First-principles data

## MoNiP₂ (P6₃/mmc, no. 194)
r2SCAN meta-GGA results
Vzz at the Mo nucleus: -2.42 ×10²¹ V/m²
quadrupole asymmetry parameter for molybdenum: 0.00
Mo quadrupolar coupling magnitude: 1.29 MHz
highest Mo NQR frequency: 0.386 MHz
Vzz at the Ni nucleus: -2.01 ×10²¹ V/m²
quadrupole asymmetry parameter for nickel: 0.00

## La₂Zn₂Al (Cmmm, no. 65)
r2SCAN meta-GGA results
per-atom electron population of the occupied La(5d) states: 2.6
La 5d-band center vs. EF (occupied states): -1.73 eV
per-atom electron population of the occupied La(4f) states: 0.2
La 4f-band center vs. EF (occupied states): -1.01 eV
per-atom electron population of the occupied Zn(3d) states: 9.9
Zn 3d-band center vs. EF (occupied states): -7.26 eV

## BaPdO3 (P63cm)
r2SCAN meta-GGA results
effective hole mass parallel to the ab plane: 11 mₑ
hole effective mass along the c axis: 1.8 mₑ

## AgRhF₆ (P2₁/c, no. 14)
r2SCAN meta-GGA results
CBM effective mass: 4.40 mₑ

## CaAgAu (Imm2, no. 44)
r2SCAN meta-GGA results
Vzz at the Ag nucleus: 7.68 ×10²¹ V/m²
quadrupole asymmetry parameter for silver: 0.24

## NiPt₃O₆ (Cmmm, no. 65)
r2SCAN+U results
modulus of the Ni atomic spin moment with SO coupling: 1.73 μ_B

## NbCoNi₄ (F4̄3m, no. 216)
r2SCAN meta-GGA results
remark: metallic, and in good metals electrons carry most of the heat
K/μ: 1.88
compressional wave velocity: 6.47 km s⁻¹
transverse speed of sound: 3.61 km s⁻¹
average acoustic velocity: 4.02 km s⁻¹
ΘD: 526 K
glass limit of κ_lat: 1.5 W/m-K

## Fr2RbCmCl6 (Fm-3m)
r2SCAN+rVV10 results
M_tot: 7 μB per formula unit
magnetization: 0.22 T

## Li6FeBr8 (I4/mmm)
r2SCAN+U results
energy above hull (E_hull): 5 meV/atom
density: 3.72 g cm⁻³

## TiPdPtGa (I4̄m2, no. 119)
r2SCAN meta-GGA results
magnetic moment per atom: 0.2 Bohr magnetons per atom

## V₆CrSn (Pm3̄, no. 200)
r2SCAN meta-GGA results
imaginary part of the interband dielectric function at 0.5 eV: 94
imaginary part of the interband dielectric function at 0.75 eV: 80
imaginary part of the interband dielectric function at 1 eV: 60
imaginary part of the interband dielectric function at 1.25 eV: 45
imaginary part of the interband dielectric function at 1.5 eV: 41
imaginary part of the interband dielectric function at 2 eV: 30

## Cs₂MgInSb₂ (Ibam, no. 72)
r2SCAN+rVV10 results
avg. Bader vol. (Cs): 41.8 Å³
avg. Bader vol. (Mg): 8.7 Å³
avg. Bader vol. (In): 27.3 Å³
avg. Bader vol. (Sb): 52.5 Å³

## Y₃Ni₈Pt (R3m, no. 160)
r2SCAN meta-GGA results
D(EF): 0.66 per eV per atom

## Pd₈GeP₂ (C2/m, no. 12)
r2SCAN meta-GGA results
ρ × λ (worst axis): 20.6 ×10⁻¹⁶ Ω m²

## HfAg₂Zn₉ (R3̄m, no. 166)
r2SCAN meta-GGA results
reflectance (λ = 450 nm): 59 %
reflectance (λ = 550 nm): 58 %
reflectance (λ = 633 nm): 58 %
reflectance (λ = 650 nm): 58 %

## TlIn₂WF₈ (C2/m, no. 12)
r2SCAN+U results
ΔE to next VB (same spin): 0.82 eV

## CaAu₂ZnAl (I4̄m2, no. 119)
r2SCAN meta-GGA results
plasma energy: 6.31 eV
RMS Fermi velocity: 8.28 ×10⁵ m/s
ρλ: 10.7 ×10⁻¹⁶ Ω m²
lowest plasma frequency ωp: 5.39 eV
plasma frequency along the direction where it is highest: 6.72 eV
ρ0λ along the best axis: 9.24 ×10⁻¹⁶ Ω m²

## Nb₃RhC (Cmcm, no. 63)
r2SCAN meta-GGA results
C11: 327 GPa
C12: 195 GPa
C13: 163 GPa
C22: 311 GPa
C23: 163 GPa
C33: 398 GPa

## CaScPuO₆ (P3̄1c, no. 163)
r2SCAN+U results
energy above hull (E_hull): 84 meV/atom
density: 5.61 g cm⁻³

## CaRuO₄ (P1̄, no. 2)
HSE06 hybrid DFT results
calculated min. direct gap: 2.30 eV

## Sr₂Cu₄Ga₃Sn (P4̄m2, no. 115)
r2SCAN meta-GGA results
per-atom electron population of the occupied Sn(5s) states: 1.5
Sn 5s-band center vs. EF (occupied states): -7.47 eV
per-atom electron population of the occupied Sn(5p) states: 3.2
Sn 5p-band center vs. EF (occupied states): -2.92 eV

## La₂Pd₃Zn₂ (C2/m, no. 12)
r2SCAN meta-GGA results
per-atom electron population of the occupied La(5d) states: 2.3
La 5d-band center vs. EF (occupied states): -2.20 eV
per-atom electron population of the occupied La(4f) states: 0.2
La 4f-band center vs. EF (occupied states): -2.01 eV
per-atom electron population of the occupied Pd(4d) states: 9.4
Pd 4d-band center vs. EF (occupied states): -3.01 eV

## ZrFePt6 (P4/mmm)
r2SCAN meta-GGA results
per-atom electron population of the occupied Zr(4d) states: 2.9
Zr 4d-band center vs. EF (occupied states): -3.78 eV
per-atom electron population of the occupied Fe(3d) states: 6.3
Fe 3d-band center vs. EF (occupied states): -4.36 eV
per-atom electron population of the occupied Pt(5d) states: 9.0
Pt 5d-band center vs. EF (occupied states): -3.62 eV

## Ba2In4GaGe3 (P-4m2)
r2SCAN meta-GGA results
V/N: 27 A^3/atom